Calculated properties

YRu2P2 in I4/mmm, No. 139, structure optimized with r2SCAN
functional: r2SCAN + Boltzmann transport with a constant relaxation time
remark: this method missed its lab check on Hall coefficients for a constant mean free path
ordinary RH at 295 K (H ∥ a, low-field limit, negative if electron-like): 5.33 ×10⁻¹⁰ m³/C
ordinary weak-field Hall coefficient at 295 K with the field along the c axis (negative for electron-like carriers): 2.57 ×10⁻¹⁰ m³/C
ordinary ⟨RH⟩ (295 K, B → 0, orientation average): 4.41 ×10⁻¹⁰ m³/C

Sr2Cu2O5 in Pbam, r2SCAN structure, axes c < a < b
functional: LAK + Boltzmann transport with a constant mean free path
remark: the same calculation in r2SCAN missed its lab check; it has a gap, or nearly one, in some functional, so may be no metal; the mean Hall coefficient's sign depends on the scattering that is assumed; so anisotropic that a polycrystal's value can lie far from the mean
ordinary RH at 295 K (H ∥ a, low-field limit, negative if electron-like): -31.1 ×10⁻¹⁰ m³/C
ordinary low-field Hall coefficient RH for B ∥ b at 295 K (negative for electrons): -13.4 ×10⁻¹⁰ m³/C
ordinary weak-field Hall coefficient at 295 K with the field along the c axis (negative for electron-like carriers): 77.5 ×10⁻¹⁰ m³/C
ordinary ⟨RH⟩ (295 K, B → 0, orientation average): 11.0 ×10⁻¹⁰ m³/C

Zr5Sn3Se in P63/mcm, No. 193, structure optimized with r2SCAN
functional: r2SCAN + SOC + Boltzmann transport with a constant relaxation time
remark: the same calculation in r2SCAN missed its lab check on Hall coefficients for a constant mean free path; the mean Hall coefficient's sign depends on the scattering that is assumed; so anisotropic that a polycrystal's value can lie far from the mean
ordinary RH at 295 K (H ∥ a, low-field limit, negative if electron-like): 13.1 ×10⁻¹⁰ m³/C
ordinary weak-field Hall coefficient at 295 K with the field along the c axis (negative for electron-like carriers): -2.62 ×10⁻¹⁰ m³/C
ordinary ⟨RH⟩ (295 K, B → 0, orientation average): 7.84 ×10⁻¹⁰ m³/C

cubic Laves phase CaPt2, structure optimized with r2SCAN
functional: PBEsol + Boltzmann transport with a constant relaxation time
remark: the same calculation in r2SCAN missed its lab check on Hall coefficients for a constant mean free path; the mean Hall coefficient's sign depends on the scattering that is assumed
low-field ordinary Hall constant at 295 K (positive if hole-like): 1.75 ×10⁻¹⁰ m³/C